{"formula": "2H-MoSe2", "sg": "P63/mmc", "case": "Rh on Mo's site", "xc": "HSE06", "remark": "less sure for a partly filled d or f shell", "(+/0) CTL above the VBM [eV]": 0.41, "(+/0) CTL below the CBM [eV]": 1.01, "(0/−) CTL above the VBM [eV]": 0.96, "(0/−) CTL below the CBM [eV]": 0.45}
{"formula": "C", "sg": "Fd-3m", "case": "S on C's site next to S on C's site, charge -1, spin 1/2, about Cs symmetry", "xc": "r2SCAN on HSE06 geometries", "sum of C atomic spin populations [electrons]": 0.70, "sum of S atomic spin populations [electrons]": 0.30}
{"formula": "H2(ad) → 2 H(ad) on the Me-amd-precovered Ru(0001) surface, 1.9 Me-amd per nm²", "case": "1.59 nm² cell, Me-amd: N,N'-dimethylacetamidinate", "xc": "harmonic transition-state theory on optB88-vdW//rev-vdW-DF2", "remark": "the same calculation in rev-vdW-DF2 missed its lab check on clean surfaces' barriers", "lg(k_fwd/s⁻¹) at 200 °C": 12.7, "lg(k_fwd/s⁻¹) at 300 °C": 12.8, "lg(k_fwd/s⁻¹) at 400 °C": 12.8, "log₁₀(k_−1/s⁻¹), reverse step, per site with θ = 1 for each reacting adsorbate, T = 300 °C": 7.3, "log10(reaction probability per collision from the gas) at 300 °C, site blocking by the layer ignored": 0.0}
{"formula": "InGaZnO4 (R3m) doped with tantalum to 7.7×10²⁰ atoms/cm³ (6.25% of the zinc sites)", "case": "Ga and Zn on separate crystal planes, periodically arranged neutral dopants, cell fixed to the undoped r2SCAN one, site point group m, spin-orbit interaction omitted", "xc": "LAK on r2SCAN geometries", "remark": "not checked against measurements", "εF − εc for rigid undoped-host bands at matched electron concentration [eV]": 1.702, "density of states at EF with the host bands unperturbed and EF shifted to give the same electron concentration [per eV per cm³]": 2.7e+21}
{"formula": "clean c-TaN(100) with a distorted structure", "case": "I atom (bonded to 2 Ta of the surface) of reacted HI (split into I (on Ta) and H (on Ta)), at a coverage of 0.65/nm²", "xc": "RPBE ΔSCF on r2SCAN+rVV10 geometries", "remark": "not checked against measurements; the thin slab distorts; the surface is metastable, as it has a lower form; the slab is probably too thin, so it may be 0.4 eV off; other products may be lower", "I 3d5/2 BE shift (after adding the work function of the surface without adsorbates, reference: I attached to H in HI vapor) [eV]": -4.50}
{"formula": "Sn–O bond cleavage in Sn(OH)3-OSn(OH)3 (a cluster model of SnO2) by HF in aqueous solution", "case": "pathway with the entering group first bound to the metal, at 1 M etchant with 6 more explicit waters", "xc": "PBE0-D3(BJ)/SMD//B3LYP-D4", "remark": "this method missed its lab check; in ωB97M-V/SMD it lies below a neighboring minimum, so is no barrier from that side; includes the metal's uptake of water; the metal may hold too few waters; forms with a further bridge, which can be much lower, were left out", "Gibbs free energy of TS2 (2 H transfers) relative to the separated reactants at 25 °C [kJ/mol]": -76.0}
{"formula": "hafnium zirconate", "sg": "Pc", "case": "cobalt on the hafnium site, polar orthorhombic, Hf–Zr ordered on alternate (001) planes, defect charge -3, spin 1, roughly C1-symmetric", "xc": "HSE06", "sum of Co atomic spin populations [electrons]": 2.04, "sum of Hf atomic spin populations [electrons]": -0.01, "sum of O atomic spin populations [electrons]": 0.04, "sum of Zr atomic spin populations [electrons]": -0.07}
{"formula": "amorphous mixed oxide of indium, gallium and zinc in the atomic proportions 3:2:1", "case": "O atom (bonded to 3 In and 1 Ga; 3.33 Å from the defect) at interstitial H (charge -1; as a hydroxyl; nearest metals Ga at 2.4 Å, In at 2.8 Å, Zn at 2.9 Å, Zn at 3.0 Å and Ga at 3.6 Å)", "xc": "r²SCAN", "remark": "not checked against measurements; a learned potential made the glass; it may ionize in a larger cell; metals trap two of the electrons, and in HSE06 such forms are almost never as stable as charge +1; includes a lasting rearrangement of the glass; without the cell's charged background, about 0.2 eV higher per unit of positive charge; with the core hole its sign may differ", "initial-state O 1s binding energy relative to the average for oxygen in the defect-free film [eV]": -0.06, "defect-induced initial-state shift in the O 1s binding energy of the same atom [eV]": 0.07}
{"formula": "W(110) (clean surface)", "case": "N atom (in C12H30MoN4; bonded to 2 C and Mo, and to W of the surface) of reacted Mo(NtBu)2(NMe2)2 (split into C10H24MoN3 (on W) and C2H6N (on W)), at a coverage of 0.67/nm²", "xc": "PBEsol ΔSCF on r2SCAN+rVV10 geometries", "remark": "its lab check passed, but had no case like this; other products may be lower", "N 1s BE (vs. EF, one-point calibration to experiment) [eV]": 398.27}
{"formula": "Cl-covered buckled-dimer Si0.5Ge0.5(100)-p(2×2) (9.8 Cl per nm², starting from the bare surface)", "case": "reaction HCl(g) → Cl(surface) + 1/2 H2(g), simulation cell with a 1.23 nm² cross-section parallel to the surface", "xc": "HSE06//r2SCAN+rVV10", "remark": "r2SCAN+rVV10 missed its lab check on metals; a rebuilt layer, which a real surface needn't reach; one random arrangement of the alloy", "average reaction energy from zero to this coverage [eV]": -1.03}
{"formula": "HCOOH* dissociation to HCOO* and H* on Rh(211) with 1.7 preadsorbed methylcyclopentadienyl groups per nm²", "case": "1.78 nm² of surface per periodic cell", "xc": "RPBE//rev-vdW-DF2", "remark": "the layer has a lower arrangement that the search missed", "activation energy from the adsorbed reactant [eV]": 0.24, "Ea,rev (from separately adsorbed products) [eV]": 1.30}
{"formula": "clean C54-TiSi2(001) slab", "case": "surface Ti atom (bonded to 7 Si, and to Cl of the adsorbate; 0.1 Å above the adsorbate-free surface's top heavy atom) beside reacted AlMeCl2 (inserted into a surface bond), at a coverage of 0.64/nm²", "xc": "RPBE ΔSCF on r2SCAN+rVV10 geometries", "remark": "its lab check passed, but had no case like this; the thin slab distorts; the surface is metastable, as it has a lower form; its calibration, in a metal, may not carry over; other products may be lower", "Ti 2p3/2 BE (vs. EF, one-point calibration to experiment) [eV]": 454.01}
{"formula": "one excess Ga atom in amorphous Si-rich silicon nitride (SiN) hydrogenated to 13 at.% H", "case": "charge state q = 0, lowest-energy site per supercell, averaged over supercells", "xc": "r²SCAN", "remark": "not checked against measurements; the glass is a bond-switching model", "solution energy with bulk gallium as the reference state [eV]": 1.80, "dissolution energy with respect to a free Ga atom [eV]": -1.04}
{"formula": "Co(0001) (clean surface)", "case": "C atom (in C6H5S; bonded to H and 2 C, and to Co of the surface; C-C 1.43 to 1.44 Å, C-surface Co 2.04 Å; one of 2 alike) of reacted PhSH (split into C6H5S (on Co) and H (on Co)), at a coverage of 1.19/nm²", "xc": "RPBE ΔSCF on r2SCAN+rVV10 geometries", "remark": "not checked against measurements; other products may be lower", "core-level C 1s binding-energy shift (relative to C bonded to H and 2 C in gaseous PhSH, C-C 1.39 Å, the higher in binding energy of 2 such, after adding the adsorbate-free surface's work function) [eV]": -1.15}
{"formula": "fluorinated α-phase Al2O3(0001) with 15.3 F per square nanometre", "case": "reaction Al(CF3COO)2* + F* + CF3COOH(g) → Al(CF3COO)3* + HF(g) at a top Al atom (originally bonded to 3 O and 3 F), simulation cell with a 1.37 nm² cross-section parallel to the surface", "xc": "RPBE//r2SCAN+rVV10", "remark": "not checked against measurements; a state may be metastable", "energy of reaction for ligand uptake [eV]": 0.04}
{"formula": "baddeleyite (zirconium(IV) oxide)", "case": "complex formed by lanthanum on the zirconium site and chlorine on the oxygen site, charge +1, spin 1/2, on the O site with 3 Zr at a mean 2.09 Å, about C1 symmetry, nucleus: Zr with 7 O at 2.06 to 2.26 Å, 2.26 Å from the atom with the most spin", "xc": "r2SCAN on HSE06 geometries", "remark": "this charge is never the stable one; the isotropic part lacks core polarization; in a test radical the isotropic part was over 25% off the all-electron value", "⁹¹Zr anisotropic hyperfine coupling constant b (A∥ = a + 2b) [MHz]": 0.31}
{"formula": "amorphous In-Ga-Zn oxide (In:Ga:Zn = 1:1:2)", "case": "O atom (bonded to 2 In, 1 Ga and 1 Zn at 1.86 to 2.44 Å), defect-free, quenched sample 7", "xc": "r2SCAN with semicore states", "remark": "such values missed their lab check; a learned potential made the glass; the sign means little, as η is near 1", "C_Q(¹⁷O) [MHz]": 2.68}
{"formula": "single Pt atom adsorbed at an A-type, square-microfaceted step of Al(111)", "xc": "RPBE", "remark": "the same calculation in r2SCAN+rVV10 missed its lab check on metal adatoms; the adatom is metastable, as it's lower once it enters or rearranges the surface", "adsorption energy at the base of the step, with respect to an isolated atom (negative means binding) [eV]": -6.563}
{"formula": "amorphous ternary oxide containing indium and zinc in a mole ratio of 1 to 1", "case": "In atom (bonded to 6 O; 3.96 Å from the defect) at interstitial H (charge +1; as a hydroxyl; nearest metals In at 2.6 Å, In at 2.6 Å, In at 2.8 Å, Zn at 2.9 Å and Zn at 3.1 Å)", "xc": "HSE06 on r2SCAN geometries", "remark": "such values missed their lab check, which had only other elements; a learned potential made the glass", "indium-115 quadrupolar coupling C_Q [MHz]": -210}
{"formula": "beta-trisilicon tetranitride", "case": "mercury on the silicon site, charge +1, spin 3/2, about C1 symmetry, nucleus: Si with 4 N at 1.71 to 1.75 Å, 4.2 Å from the atom with the most spin, mean of 2 alike", "xc": "r2SCAN on HSE06 geometries", "remark": "the ground state is unsure; the isotropic part lacks core polarization", "²⁹Si isotropic hyperfine coupling constant [MHz]": 7.84, "²⁹Si dipolar hyperfine coupling T (A∥ = a_iso + 2T) [MHz]": 0.13}
{"formula": "non-crystalline As2Se3", "case": "reaction As-Se + H2 → As-H + H-Se of one molecule with one As-Se bond, at one 2.46 Å bond picked as typical, with the attacked As bonded to 3 Se, and the leaving Se to 1 Se and 1 As at an angle of 108° to the bond, in the product", "xc": "r2SCAN+rVV10", "remark": "a learned potential made the glass", "As(attacked)–Se(leaving) distance [Å]": 4.00, "internuclear distance r between the target arsenic and the molecule's hydrogen atom that attacks it [Å]": 1.53, "distance between the attacking H of the molecule and the transferred H [Å]": 3.62, "distance between the leaving Se and the transferred H [Å]": 1.49}
{"formula": "amorphous mixed oxide of indium, gallium and zinc in the atomic proportions 1:3:6", "case": "O atom (of a hydroxyl; neighbours Ga at 1.93 Å (which has 4 O), Zn at 2.09 Å (4 O); H at 0.971 Å; 0.97 Å from the defect) at interstitial H (charge +1; as a hydroxyl; nearest metals Ga at 2.5 Å, Zn at 2.6 Å, In at 3.0 Å, Zn at 3.0 Å and Zn at 3.1 Å)", "xc": "LAK on r2SCAN geometries", "remark": "such values missed their lab check; a learned potential made the glass", "C_Q(¹⁷O) [MHz]": -6.45, "asymmetry parameter η of the electric field gradient tensor": 0.55}
{"formula": "bixbyite yttrium sesquioxide", "case": "complex formed by silicon on the yttrium site and calcium on the yttrium site, charge -1, spin 1/2, on the Y site with 6 O at a mean 2.28 Å and the Y site with 6 O at a mean 2.28 Å, about C1 symmetry, nucleus: Ca with 6 O at 2.27 to 2.71 Å, part of the defect, 6.62 Å from the atom with the most spin", "xc": "HSE06", "remark": "this charge is never the stable one; the isotropic part lacks core polarization", "⁴³Ca hyperfine tensor eigenvalue of smallest absolute value [MHz]": -0.35, "⁴³Ca hyperfine tensor eigenvalue of intermediate absolute value [MHz]": -0.36, "largest-magnitude principal value of the ⁴³Ca hyperfine tensor [MHz]": -0.41}
{"formula": "inward diffusion of C at the Si-terminated ZrSi2(021) surface", "case": "axes c < a < b, 1.6 C atoms/nm², from its most stable site up to 2.58 Å deep to that 2.58 to 5.16 Å deep", "xc": "RPBE on rescaled rev-vdW-DF2 geometries", "remark": "not checked against measurements; a host atom moved far off its site", "overall energy barrier without zero-point correction [eV]": 2.22}